DFT results

hydrogen substituting for oxygen (H_O) in amorphous InGaZnO₄ generated with a cooling rate of 3 K/ps, mean over sites, E_F = E_CBM, vs. ½O₂ and ½H₂ by DFT (r2SCAN) (remark: a learned potential made the glass; not checked against measurements) -> formation energy (charge +1) 3.08 eV
zinc-blende GeSi (F-43m), P on Si's site, ordered model, charge +1, no free-carrier scattering, 1e20 defects/cm³ by PBEsol (partly with r2SCAN force constants) + T-matrix and Boltzmann transport (remark: the same calculation in r2SCAN missed its lab check on dopants that give free carriers; the real, disordered material conducts heat much less well) -> mean phonon-defect scattering rate (0.5 THz) 0.00037 ns⁻¹, mean phonon-defect scattering rate (1 THz) 0.0092 ns⁻¹, mean phonon-defect scattering rate (1.5 THz) 0.076 ns⁻¹, mean phonon-defect scattering rate (2 THz) 0.53 ns⁻¹, mean phonon-defect scattering rate (3 THz) 14 ns⁻¹, mean phonon-defect scattering rate (4 THz) 4.3 ns⁻¹
antipolar orthorhombic (Pbca) HfO₂ doped with 6.25 cat.% Ce, ε_xx = ε_yy = -1% referred to the polar phase's (111) plane, this phase's own lowest-energy orientation, one SQS realization, Hf₃₀Ce₂O₆₄ by DFT (r2SCAN) (remark: not checked against measurements) -> shortest edge of the pseudocubic cell 5.027 Å, middle edge of the pseudocubic cell 5.070 Å, longest edge of the pseudocubic cell 5.232 Å
CoSi2 (Fm-3m), fluorite-type structure, in uniaxial strain normal to (111), lateral lattice held by DFT (r2SCAN) (remark: past the first instability in r2SCAN) -> true tensile stress (at 27% tensile strain) 37.1 GPa, true tensile stress (at 30% tensile strain) 38.6 GPa, true tensile stress (at 33% tensile strain) 39.1 GPa, true tensile stress (at 33.8% tensile strain) 39.4 GPa
one Pb atom on free-standing nanoporous graphene with a pore made by removing one carbon hexagon, its 6 rim atoms replaced by O, adsorbed state, relaxed by r2SCAN+rVV10 (remark: the spin state depends on the k-mesh) -> Hirshfeld moment of Pb 0.88 μB, net spin moment 1.72 μB
ring-closed C(C(CH)(CH₃))CHCHC(CH₃)(O)CHCH adsorbed on ruthenium (101̄1) by optB88-vdW//rev-vdW-DF2 (remark: the same calculation in rev-vdW-DF2 missed its lab check) -> formation energy (against CH4(g), H2O(g) and H2(g)) 7.23 eV
F/Mo(110) with 14.3 F atoms nm⁻² adsorbed on the originally clean surface, 0.84 nm² surface cell by r2SCAN+rVV10 (remark: from a provisional projection) -> mean ICOHP of the intact back bonds to Mo before the modification (surface Mo bonded to 2 F of the added atoms) -2.27 eV, mean ICOHP of the intact back bonds to Mo after the modification (surface Mo bonded to 2 F of the added atoms) -2.13 eV
gaseous Rh(OMe)2, name: dimethoxorhodium by B2GP-PLYP-D3(BJ)//ωB97X-D3(BJ) -> electronic energy of the quartet relative to the doublet 0.11 eV
cluster of 4 Al atoms on the bare MgO(100) surface, most stable configuration found, no reaction with the surface by r2SCAN+rVV10 (remark: this method missed its lab check) -> binding energy per atom against isolated adatoms (positive if bound) 1.16 eV, energy to detach one atom as an isolated adatom 2.14 eV, energy per atom relative to the bulk metal 1.11 eV, binding energy per atom against free atoms (positive if bound) 2.63 eV, energy to split into adsorbed clusters of 2 and 2 atoms 2.00 eV
β-Si3N4(0001) with 6.0 OH and 6.0 NH per nm², band of the N-H stretch of hydrogen-bonded NH bonded to two Si (9 modes per cell), 1.5 nm² cell by rev-vdW-DF2 (remark: such values missed their lab check in r2SCAN+rVV10) -> harmonic wavenumber (intensity-weighted mean) 3276 cm-1
HF/GaAs(110) (6.7 molecules nm⁻² adsorbed on the clean surface), reaction HF(g) → HF(surface, split or whole), 1.35 nm² surface cell by rev-vdW-DF2//r2SCAN+rVV10 (remark: r2SCAN+rVV10 missed its lab check on metals) -> mean reaction energy (from zero up to this coverage) -0.73 eV, mean reaction energy (from 4.4 per nm² up to this coverage) -0.44 eV
alpha-Ga₂O₃ (R3̄c, no. 167), C_{Ga} center, charge state +1, off-center C, phonon-carrier scattering neglected, directionally averaged by HSE06 (partly with r2SCAN force constants) + T-matrix and Boltzmann transport (remark: the same calculation in r2SCAN missed its lab check on dopants that give free carriers; the defect's scattering is probably a little low) -> lattice thermal conductivity at 300 K (1e17 defects/cm³) 14.7 W/(m K), lattice thermal conductivity at 300 K (1e18 defects/cm³) 14.6 W/(m K), lattice thermal conductivity at 300 K (1e19 defects/cm³) 14.3 W/(m K), lattice thermal conductivity at 300 K (1e20 defects/cm³) 11.9 W/(m K), lattice thermal conductivity at 300 K (1e21 defects/cm³) 6.35 W/(m K)
Σ11 (332)[1-10] symmetric tilt grain boundary in bcc Nb by DFT (r2SCAN) -> shortest Nb-Nb distance 2.57 Å
HfO₄Zr (P2₁, no. 4), S_{O} center, ordered alloy, lattice site 2a, coordination shell Zr ×2, Hf ×1, O ×1 at avg. 2.21 Å, μ_i = μ_i(pure element) by rev-vdW-DF2 with HSE06 band edges (remark: not checked against measurements) -> formation energy with Fermi level in mid gap 4.97 eV, most stable charge with Fermi level in mid gap 0.00 e
an adlayer of atomic Co on Co/Si-terminated CoSi(100), 1.17 nm² cell by rev-vdW-DF2 (remark: not checked against measurements; lies above a mixture of thinner and denser layers in rev-vdW-DF2; may be far too high, as forms that rebuild the surface were set aside) -> mean formation energy per adsorbate (12.8 per nm², against Co(s)) 0.54 eV
a-SiCN:H with 39 at.% H (modeled as Si₃₆N₂₂C₂₈H₅₄), reaction Si-C + HBr → Si-Br + H-C of one molecule with one Si-C bond, at the top of the barrier for cleaving one typical 1.87 Å bond between the attacked Si center with 1 N and 3 C ligands and a leaving C connected to 2 H and 2 Si at 105, 113 and 117 degrees to that bond by r2SCAN+rVV10 (remark: the glass is a bond-switching model; other bonds change too; the highest of 2 saddles) -> Bader charge of the attacked Si 2.68 e, Bader charge of the leaving C -0.80 e, Bader charge of the molecule's Br -0.64 e, Bader charge of the transferred H -0.07 e
HfO₂/SiO₂/Si(110), O atom (bonded to 2 Si at 1.60 to 1.69 Å with an angle of 140°; 3.3 Å from the defect's centre; 0.7 Å into the amorphous SiO2 from the Si/SiO2 interface at the channel's upper face) at a Si dangling bond (backed by three Si, a centre of the Pb family) (charge -1; 0.4 Å into the Si from the Si/SiO2 interface at the channel's upper face) in a stack by hybrid DFT (HSE06) (remark: one small model of the interface) -> intrinsic-atomic-orbital (IAO) charge of O (ground state) -0.90 e
wurtzite GaN (P6₃mc, no. 186), B_{Ga}–Nᵢ, charge 0, spin 1/2, about Cs symmetry, nucleus: Ga with 5 N at 1.98 to 2.17 Å, 2.17 Å from the atom with the most spin by PBEsol on HSE06 geometries (remark: the isotropic part lacks core polarization) -> isotropic ⁶⁹Ga hyperfine coupling a -25.2 MHz, axial ⁶⁹Ga hyperfine coupling b (A∥ = a + 2b) -0.97 MHz
the gas-phase reaction SbH2(NCO) → SbH + HNCO by transition-state theory on ωB97M(2)//PBE0-D3(BJ) (remark: not checked against measurements; the products need a change of spin) -> log10 of the high-pressure rate constant in s⁻¹ (200 °C) -9.5, log10 of the high-pressure rate constant in s⁻¹ (300 °C) -5.4, log10 of the high-pressure rate constant in s⁻¹ (400 °C) -2.6
tetragonal GeO₂, As_{Ge}–Hᵢ, lowest-energy configuration for each charge state by DFT (r2SCAN) (remark: the pair may not be bound; not checked against measurements) -> lowest principal value of the elastic dipole (positive if it expands the crystal) (charge +2, Fermi level at the valence band top) 1.9 eV, middle principal value of the elastic dipole (positive if it expands the crystal) (charge +2, Fermi level at the valence band top) 2.9 eV, highest principal value of the elastic dipole (positive if it expands the crystal) (charge +2, Fermi level at the valence band top) 9.4 eV
lone copper atom on a free-standing one-layer 1H-WSe₂ membrane with one vacant Se column (two Se atoms missing) by rev-vdW-DF2 on r2SCAN+rVV10 geometries (remark: not checked against measurements) -> barrier to pass through the sheet from where it lands 2.45 eV
a-In₂O₃, O atom (neighbours In at 2.06 Å (which has 4 O), In at 2.21 Å (4 O), In at 2.24 Å (5 O); 2.84 Å from the defect) at an O vacancy (charge 0; the missing O was bonded to 3 In; nearest metals In at 1.7 Å, In at 2.0 Å, In at 2.6 Å, In at 3.8 Å and In at 3.8 Å), smeared by 1 eV, energy axis anchored to the peak position measured for ZnO by LAK with a full core hole on r2SCAN geometries (remark: not checked against measurements; a learned potential made the glass; it may ionize in a larger cell) -> peak cross-section of the O K-edge absorption (1st of 6 peaks) 0.62 Mb, peak cross-section of the O K-edge absorption (2nd of 6 peaks) 0.78 Mb, peak cross-section of the O K-edge absorption (3rd of 6 peaks) 0.69 Mb, peak cross-section of the O K-edge absorption (4th of 6 peaks) 0.48 Mb, peak cross-section of the O K-edge absorption (5th of 6 peaks) 0.43 Mb, peak cross-section of the O K-edge absorption (6th of 6 peaks) 0.37 Mb
C2H2 adsorbed on Si(100)-(2×1), with one H on each dimer atom, coverage 0.85 per nm², reacted: 2 of its C on 1 Si, inserted into a surface bond, and in the surface 1 Si-Si bond opened by rev-vdW-DF2//r2SCAN+rVV10 (remark: not checked against measurements; other products may be lower) -> reactive adsorption energy from the gas (negative if exothermic) -2.05 eV
Ir_3 cluster on the clean W-terminated WC(0001) surface, most favorable lying-down configuration by r2SCAN+rVV10 -> shortest Ir-Ir distance within the cluster 2.74 Å, shortest distance to a surface W atom 2.43 Å, net Bader charge on the cluster -2.30 e, net Hirshfeld spin moment on the cluster 0.0 μB, adhesion energy against the free cluster frozen in this shape (positive if bound) 17.40 eV
the gas-phase dissociative ionization e⁻ + GeHMe3 → GeMe3 + H⁺ + 2 e⁻ by PBE0-D3(BJ)//ωB97X-D3(BJ) (remark: not checked against measurements) -> thermochemical threshold energy at 0 K 17.13 eV
fluorinated wurtzite ZnO (101̄0) surface with an F coverage of 11.9 nm⁻², reaction Zn* + 2 F* + 2 H2(g) → Zn vacancy + ZnH2(g) + 2 HF(g) at a top Zn atom (originally bonded to 4 F and 1 O), 1.34 nm² surface cell by HSE06-D3(BJ)//r2SCAN+rVV10 (remark: r2SCAN+rVV10 missed its lab check on which materials etch; the surface is metastable, as it has a lower form) -> overall reaction energy per atom removed 3.38 eV
amorphous In-Ga-Zn oxide (In:Ga:Zn = 5:1:6), Zn atom (neighbours O at 1.94, 1.97, 1.97 and 2.10 Å; nearest metal In at 3.05 Å; 2.45 Å from the defect) at interstitial H (charge +1; as a hydroxyl; nearest metals Zn at 2.3 Å, Zn at 2.5 Å, In at 2.5 Å, In at 2.7 Å and In at 2.9 Å) by HSE06 on r2SCAN geometries (remark: such values missed their lab check; a learned potential made the glass) -> quadrupole coupling C_Q of ⁶⁷Zn 24.0 MHz, field-gradient asymmetry η 0.68
non-crystalline In–Ga–Zn oxide with [In]:[Ga]:[Zn] = 3:1:2, In atom (bonded to 6 O at 2.12 to 2.34 Å), pristine, quenched model 4 by r2SCAN with semicore states (remark: such values missed their lab check, which had only other elements; a learned potential made the glass) -> quadrupole coupling C_Q of ¹¹⁵In -172 MHz
alpha-Al₂O₃ (R3̄c, no. 167), La_{Al} center, charge +2, spin 1, about C1 symmetry, nucleus: Al with 6 O at 1.84 to 1.98 Å, 1.88 Å from the atom with the most spin by r2SCAN on HSE06 geometries (remark: the isotropic part lacks core polarization) -> isotropic ²⁷Al hyperfine coupling a -5.98 MHz, axial ²⁷Al hyperfine coupling b (A∥ = a + 2b) 0.31 MHz
amorphous In-Ga-Zn oxide (In:Ga:Zn = 5:1:3), O atom (bonded to 4 In at 2.09 to 2.25 Å), defect-free, quenched sample 1 by LAK on r2SCAN geometries (remark: such values missed their lab check; a learned potential made the glass) -> quadrupole coupling C_Q of ¹⁷O -1.77 MHz
Mg-doped tetragonal (P42/nmc) ZrO₂ with Mg on 3.12% of cation sites and compensating vacancies on 1.56% of O sites, zero external stress, random alloy modelled by one Zr₃₁MgO₆₃ SQS by HSE06 on r2SCAN+rVV10 geometries (remark: the same calculation in r2SCAN+rVV10 missed its lab check) -> energy relative to the polar Pca21 phase 21.6 meV per formula unit
AlNTi₂ (P6₃/mmc, no. 194), Si_{Al} center by DFT (r2SCAN) (remark: not checked against measurements) -> solution energy (against bulk Si and bulk Al) -0.08 eV